{"compound": "α-quartz SiO2(0001) with 9.7 geminal silanols per nm²", "system": "etch step (*O)2Si(OH)2 + H2O(g) → (*O)Si(OH)3 + *OH (H2O breaking the Si-O back bond), 1.44 nm² cell", "method": "RPBE//r2SCAN+rVV10", "remark": "r2SCAN+rVV10 missed its lab check on barriers", "activation barrier (from the adsorbed state) [eV]": 2.07, "transition-state energy (relative to the separated reactants) [eV]": 1.85, "reverse barrier [eV]": 1.20}
{"compound": "clean Si(001)-(2×1)", "system": "reaction GeH4(g) → GeH3* + H* (dissociative adsorption; GeH3 goes to the Si atom and H to the As atom) at the two atoms of one dimer (bare Si and bare As), 2.36 nm² cell", "method": "RPBE//r2SCAN+rVV10", "remark": "r2SCAN+rVV10 missed its lab check on barriers; a lower path may exist", "activation barrier (from the adsorbed state) [eV]": 0.93, "transition-state energy (relative to the separated reactants) [eV]": 1.07, "overall barrier (largest rise from any state to a later one) [eV]": 1.07}
{"compound": "bare TiN(100) surface", "system": "reaction [CH3O]* + Mo(NtBu)2(NMe2)2 → NMe2* + [CH3O]Mo(NtBu)2(NMe2) (Mo(NtBu)2(NMe2)2 = bis(tert-butylimido)bis(dimethylamido)molybdenum) at a full inhibitor layer of trimethoxy(propyl)silane (bound by Si(nPr)(OMe)3 → SiC5H13O2* + CH3O*; 1.7 per nm²), 1.78 nm² cell", "method": "optB88-vdW//r2SCAN+rVV10", "remark": "not checked against measurements; a higher saddle may lie on the way; an unconfirmed saddle; its electronic state is in doubt", "activation barrier (from the adsorbed state) [eV]": 1.89}
{"compound": "pristine α-Al2O3(0001)", "system": "etch step (*Br)2(*O)3AlBr → the surface without it + AlBr3(g) (AlBr3 leaving; once the site has reacted with 3 HBr), 1.37 nm² cell", "method": "r2SCAN+rVV10", "remark": "not checked against measurements; the products lie above the transition state; the saddle covers only part of the step", "activation barrier [eV]": 2.41}
{"compound": "Si(100)-(2×1)-H with singly H-terminated dimer atoms", "system": "reaction Si-H* + MoCl5 → Si-Cl* + MoHCl4 (ligand's swap with surface hydrogen), 1.18 nm² cell", "method": "HSE06-D3(BJ)//r2SCAN+rVV10", "remark": "not checked against measurements", "activation barrier (from the adsorbed state) [eV]": 0.70, "transition-state energy (relative to the separated reactants) [eV]": -0.30, "reverse barrier (from the adsorbed products) [eV]": 0.65, "overall barrier (largest rise from any state to a later one, desorption included) [eV]": 0.70}
{"compound": "amorphous WO3 surface bearing 4.1 OH groups per square nanometer, a model of the native oxide on W metal", "system": "reaction O-H* + MoO2Br2 → O-MoOBr2(OH)*, 1.46 nm² cell", "method": "r2SCAN+rVV10", "remark": "this method missed its lab check on barriers; a lower path may exist; one patch of a glass that a learned potential made", "activation barrier (from the adsorbed state) [eV]": 0.56, "transition-state energy (relative to the separated reactants) [eV]": -0.23}
{"compound": "vitreous GeS2", "system": "reaction Ge-S + H2O → Ge-OH + H-S of one molecule with one Ge-S bond, at one 2.23 Å bond picked as typical, with the attacked Ge bonded to 4 S, and the leaving S to 2 Ge at an angle of 109° to the bond", "method": "PBE0-D3(BJ) on r2SCAN+rVV10 geometries", "remark": "barely checked against measurements; a learned potential made the glass; other bonds change too; probably about 0.2 eV too low, to judge by coupled cluster on molecules; includes the molecule's move from another atom, where it may react more easily", "activation barrier (from the molecule's lowest state beside the bond) [eV]": 1.13}
{"compound": "bare (10-10) surface of wurtzite ZnO", "system": "reaction HfCl4 → HfCl3* + Cl* (dissociative adsorption), 1.34 nm² cell", "method": "ωB97M-V//r2SCAN+rVV10", "remark": "r2SCAN+rVV10 missed its lab check on barriers", "activation barrier (from the adsorbed state) [eV]": 0.39, "transition-state energy (relative to the separated reactants) [eV]": -3.83, "reverse barrier [eV]": 0.14}
{"compound": "InP(001)-2×2:H", "system": "reaction Mg(C5H5)2(g) + H* → MgC5H5* + C5H6(g) (exchange with a surface group; the molecule's C atom bonds to the surface group's H atom, and the rest of the molecule stays on the surface) at a surface P atom, one H on each dimer, 1.39 nm² cell", "method": "HSE06-D3(BJ)//r2SCAN+rVV10", "remark": "not checked against measurements", "activation barrier (from the adsorbed state) [eV]": 0.74, "transition-state energy (relative to the separated reactants) [eV]": -0.38, "reverse barrier (from the adsorbed products) [eV]": 0.22, "overall barrier (largest rise from any state to a later one, desorption included) [eV]": 1.07}
{"compound": "amorphous Ta2O5 with 4.7 OH per nm²", "system": "reaction O-H* + Ru(C6H6)(chd) → O-Ru(C6H6)(chd·H)* (Ru(C6H6)(chd) = (benzene)(1,3-cyclohexadiene)ruthenium), 1.27 nm² cell", "method": "r2SCAN+rVV10", "remark": "this method missed its lab check on barriers; a lower path may exist; one patch of a glass that a learned potential made; the slab has a lower form", "activation barrier (from the adsorbed state) [eV]": 0.63, "transition-state energy (relative to the separated reactants) [eV]": -0.61}
{"compound": "OH-terminated wz-CoO(0001), 5.7 bridge-bonded OH per nm², a model for cobalt's native oxide", "system": "reaction MoCl5 → MoCl4* + Cl* at a full inhibitor layer of acetic acid (bound by AcOH + OH* → C2H3O2* + H2O; 5.7 per nm²), 1.40 nm² cell", "method": "optB88-vdW//r2SCAN+rVV10", "remark": "not checked against measurements; a higher saddle may lie on the way; from a constrained structure, not a true saddle; its electronic state is in doubt; the adsorbed precursor is ionized, so this holds only at about one per cell; the constraint may raise the top; this method nearly closes the oxide's gap", "activation barrier (from the adsorbed state) [eV]": 2.92}
{"compound": "clean GaAs(001)-β2(2×4)", "system": "reaction AsH2C(CH3)3(g) → AsHC(CH3)3* + H* (dissociative adsorption; AsHC(CH3)3 goes to the Ga atom and H to the As atom) at a threefold atom at the trench's edge and the dimer atom that it bears (bare Ga and bare As), 2.55 nm² cell", "method": "RPBE//r2SCAN+rVV10", "remark": "r2SCAN+rVV10 missed its lab check on barriers", "activation barrier (from the adsorbed state) [eV]": 0.92, "transition-state energy (relative to the separated reactants) [eV]": 0.82, "reverse barrier [eV]": 0.63}
{"compound": "otherwise H-covered Si(001)-2×1, with one C atom in the nearest like top site that isn't bonded to the site", "system": "reaction SiH2Cl2(g) → SiH2Cl* + Cl* (dissociative adsorption) at the two atoms of one dimer (bare Si and bare Si), 2.36 nm² cell", "method": "HSE06-D3(BJ)//r2SCAN+rVV10", "remark": "r2SCAN+rVV10 missed its lab check on barriers", "activation barrier (from the adsorbed state) [eV]": 0.13, "transition-state energy (relative to the separated reactants) [eV]": -0.47, "reverse barrier [eV]": 2.09, "overall barrier (largest rise from any state to a later one) [eV]": 0.13}
{"compound": "vitreous ZrO2", "system": "reaction Zr-O + NH3 → Zr-NH2 + H-O of one molecule with one Zr-O bond, at the bond with the lowest transition state found", "method": "rev-vdW-DF2 on r2SCAN+rVV10 geometries", "remark": "barely checked against measurements; a learned potential made the glass; probably about 0.2 eV too low, to judge by coupled cluster on molecules; the search is unsure in glasses with a metal; the molecule may have easier ways to react; the attacked bond doesn't fully break; includes the molecule's move from another atom, where it may react more easily", "activation barrier (from the molecule's lowest state beside the bond) [eV]": 0.55}
{"compound": "clean Si(001)-2×1", "system": "reaction GeH2(g) → GeH2* (addition to dangling bonds; the Ge atom bridges the two sites) at neighbouring atoms of two dimers in one row (bare Ge and bare Ge), 2.36 nm² cell", "method": "r2SCAN+rVV10", "remark": "this method missed its lab check on barriers; a state with two lone dangling bonds may have a lower, spin-polarized form; no saddle was found", "activation barrier (from the start of the path) [eV]": 0.00}
{"compound": "amorphous Si3N4 with 4.3 NH2 and 4.3 NH per nm²", "system": "reaction N-H* + AsH3 → N-AsH2* + H2, 1.16 nm² cell", "method": "ωB97M-V//r2SCAN+rVV10", "remark": "r2SCAN+rVV10 missed its lab check on barriers; its edge-sharing tetrahedra may be unusually reactive; one patch of a glass that a learned potential made; the saddle covers only part of the step; the slab has a lower form", "activation barrier (from the adsorbed state) [eV]": 2.50, "transition-state energy (relative to the separated reactants) [eV]": 2.08}